Computed values

At the binary-encounter-Bethe (BEB) theory on Hartree-Fock orbitals with an ωB97M-V threshold level, gaseous HfCp2F2 (name: bis(cyclopentadienyl)difluorohafnium) (remark: not checked against measurements; Hartree-Fock's electronic state may differ from DFT's) shows a total electron-impact ionization cross section at 10 eV of 0.352 Å², a total electron-impact ionization cross section at 12 eV of 1.56 Å², a total electron-impact ionization cross section at 15 eV of 3.29 Å², a total electron-impact ionization cross section at 20 eV of 8.02 Å², a total electron-impact ionization cross section at 30 eV of 16.0 Å² and a total electron-impact ionization cross section at 50 eV of 23.2 Å².
According to transition-state theory on rev-vdW-DF2//r2SCAN+rVV10, the reaction N-H* + MoCl5 → N-MoCl4* + HCl at a full inhibitor layer of acetic acid (bound by AcOH + NH2* → C2H3O2* + NH3; 4.3 per nm²) on a-Si3N4 slab terminated by NH2 (4.3 nm⁻²) and NH (4.3 nm⁻²) (10 Pa gas pressure, 1.16 nm² cell) (remark: not checked against measurements; a higher saddle may lie on the way; from a constrained structure, not a true saddle; its edge-sharing tetrahedra may be unusually reactive; one patch of a glass that a learned potential made; the by-product is still bonded; the slab has a lower form; with estimated vibrations) has a log10 of the net rate per site in s⁻¹, ignoring competing reactions (250 °C) of -1.1, a log10 of the net rate per site in s⁻¹, ignoring competing reactions (400 °C) of -1.3 and a log10 of the net rate per site in s⁻¹, ignoring competing reactions (550 °C) of -1.4.
At the ωB97M-V/SMD//B3LYP-D4 level, the sixth transition state in the aqueous cleavage of the Si-N bond of Si(NH2)3-N(CH3)2 (a cluster model of SiCN) by water (helped by H3PO4) (3 further explicit waters, etchant at 1 mol/L, associative path; at this point: Si-N breaks) shows a Si-N Wiberg bond order (bond to the leaving group) of 0.05, an intrinsic atomic orbital charge on the central Si of 1.83 e and an intrinsic atomic orbital charge on the leaving N of -0.52 e.
According to r2SCAN+rVV10, the reaction HfCp(NMe2)3 → C11H22HfN3* + H* (by C-H scission; HfCp(NMe2)3 = (cyclopentadienyl)tris(dimethylamido)hafnium) at a full inhibitor layer of benzenethiol (bound by PhSH → C6H5* + S* + ½ H2; 1.9 per nm²) on Ru (0001), bare (slab cell with a surface area of 1.57 nm²) (remark: the inhibitors move aside, over an unknown barrier) has a reacting C-H distance at the transition state of 1.60 Å, a reacting H-Ru distance at the transition state of 4.05 Å and a reacting C-Ru distance at the transition state of 2.35 Å.